DFT (r2SCAN) gives a neutral Ba-site vacancy (13-fold site) in Ba7Al10 [R-3m] (34-atom cell) a density of states within about 0.4 eV of the Fermi level of 0.464 states/eV per atom.

DFT (r2SCAN) gives a neutral Al-site vacancy in La2Rh4AlGe3 [P-4m2] (40-atom cell) a density of states within about 0.4 eV of the Fermi level of 0.593 states/eV per atom.

r²SCAN+rVV10 gives FeNiSe4 [C2/m] a density of states within about 0.4 eV of the Fermi level of 0.528 states/eV per atom, a spin polarisation near the Fermi level of -38.66 % and a largest spin moment on one atom of 1.907 μB.

DFT-PBEsol predicts that a neutral Ag-site vacancy (site 2 of 7) in Ag14GaSn [Amm2] (32-atom cell) has a density of states within about 0.4 eV of the Fermi level of 0.299 states/eV per atom.

mTASK predicts that a Fe atom occupying an Al lattice site (4-fold site) in Hf2Zr2Al2C5 [Cm] (1 in 6) has a density of states within about 0.4 eV of the Fermi level of 0.293 states/eV per atom.

MS-PBEl gives a Cu atom occupying an Ag lattice site in Mg4RhAg [P4/mmm] (1 in 4) (remark: doubtful) a density of states within about 0.4 eV of the Fermi level of 0.285 states/eV per atom.

DFT (r2SCAN) predicts that a Ge atom occupying a Sb lattice site in CuSbF6 [Fm-3m] (1 in 4) has a density of states within about 0.4 eV of the Fermi level of 0.257 states/eV per atom, a spin polarisation near the Fermi level of -80.02 %, a net spin moment of the cell of 1.002 μB and a largest spin moment on one atom of 0.315 μB.

DFT (r2SCAN) gives a neutral Ca-on-Ir antisite in Ca3Ir2B [C2/c] (24-atom cell) a density of states within about 0.4 eV of the Fermi level of 0.473 states/eV per atom.

hybrid DFT (HSE06) gives Cu4NiSi2S7 [P1] a density of states within about 0.4 eV of the Fermi level of 0.008 states/eV per atom and a largest spin moment on one atom of 1.456 μB.

PBEsol+SOC predicts that a neutral As-on-Ir antisite defect in ZrIrAs [P31m] (27-atom cell) has a density of states within about 0.4 eV of the Fermi level of 0.549 states/eV per atom.

MS2 predicts that Hf substituting for Zr in γ-ZrH [P42/mmc] (25% Hf) has a density of states within about 0.4 eV of the Fermi level of 0.499 states/eV per atom.

optB86b-vdW gives CuAl7 [Fm-3m] a density of states within about 0.4 eV of the Fermi level of 0.370 states/eV per atom.

GAM predicts that ScCu4Sn [F-43m] has a density of states within about 0.4 eV of the Fermi level of 0.559 states/eV per atom.

r²SCAN+D3(BJ) gives a neutral Ge-on-Sn antisite (next to 2 Ge and 2 Sn) in Sn3SiGe4 [Amm2] (32-atom cell) a density of states within about 0.4 eV of the Fermi level of 0.063 states/eV per atom.

OFR2 predicts that a Sc atom occupying a Ta lattice site in A15 Ta3Au (4.17% Sc) has a density of states within about 0.4 eV of the Fermi level of 1.052 states/eV per atom.

BLYP gives an In atom occupying a Mg lattice site in half-Heusler MgNiSb [F-43m] (1 in 8) a density of states within about 0.4 eV of the Fermi level of 0.461 states/eV per atom.

hybrid DFT (HSE06) predicts that In substituting for Hg in Cu2HgSnSTe3 [Cm] (1 in 4) has a density of states within about 0.4 eV of the Fermi level of 0.158 states/eV per atom.

r²SCAN+SOC predicts that Hf2ScRu4In [P2/m] has a density of states within about 0.4 eV of the Fermi level of 0.587 states/eV per atom.

DFT (r2SCAN) predicts that NbIr3AlSi [I4/mmm] has a density of states within about 0.4 eV of the Fermi level of 0.273 states/eV per atom and an energy of mixing from NbIr3Al2 and NbIr3Si2 in the P4/mmm structure of -39.33 meV/atom.

DFT-PBEsol gives a Bi atom occupying a Si lattice site in TaSi2 [P3_112] (1 in 18) a density of states within about 0.4 eV of the Fermi level of 0.315 states/eV per atom.

DFT-PBEsol gives ordered Fe3Ga0.2Al0.8 [P4/mmm] a density of states within about 0.4 eV of the Fermi level of 0.724 states/eV per atom, a spin polarisation near the Fermi level of -18.80 %, a shear modulus (Hill average) of 59.84 GPa, a Young's modulus (Hill average) of 161.7 GPa, an elastic constant C11 of 198.5 GPa and an elastic constant C12 of 171.4 GPa.

DFT (r2SCAN) predicts that a neutral Au-on-Sn antisite defect in Ca3Au9Sn2 [C2/m] (28-atom cell) has a density of states within about 0.4 eV of the Fermi level of 0.333 states/eV per atom.

HSE12s predicts that AlGe13C2 [Cm] (close pair) has a density of states within about 0.4 eV of the Fermi level of 0.108 states/eV per atom.

DFT-PBEsol gives L12 TiNi3 [Pm-3m] (remark: doubtful: the average over energy may be far from the value at the Fermi level itself, and can even change the other way) a density of states within about 0.4 eV of the Fermi level of 0.830 states/eV per atom.

r²SCAN+SOC predicts that La3Cu4P4 [Immm] has a density of states within about 0.4 eV of the Fermi level of 0.367 states/eV per atom.

HSE03 predicts that Pt4S3Te5 [P3m1] has a density of states within about 0.4 eV of the Fermi level of 0.280 states/eV per atom.

MS-PBEl predicts that a Ti atom occupying a Sc lattice site in ScPtAu [I4mm] (20% Ti) has a density of states within about 0.4 eV of the Fermi level of 0.458 states/eV per atom.

BLYP predicts that D022 TaAl3 [I4/mmm] has a density of states within about 0.4 eV of the Fermi level of 0.179 states/eV per atom.

hybrid DFT (HSE06) gives a neutral Ni-site vacancy (8-fold site) in BaNi4Ga6 [P-6m2] (33-atom cell) a density of states within about 0.4 eV of the Fermi level of 0.334 states/eV per atom.

hybrid DFT (HSE06) gives a neutral In-on-Rh antisite defect in RhCu2In [I-4m2] (32-atom cell) a density of states within about 0.4 eV of the Fermi level of 0.283 states/eV per atom.

DFT-PBEsol predicts that WMoGeSi3 [Cmcm] has a density of states within about 0.4 eV of the Fermi level of 0.150 states/eV per atom.

DFT (r2SCAN) gives a Cd atom occupying an Al lattice site in MgTi2Ir2Co2Al [P-4m2] (1 in 4) a density of states within about 0.4 eV of the Fermi level of 0.348 states/eV per atom, a spin polarisation near the Fermi level of 44.00 %, a net spin moment of the cell of 3.207 μB and a largest spin moment on one atom of 1.120 μB.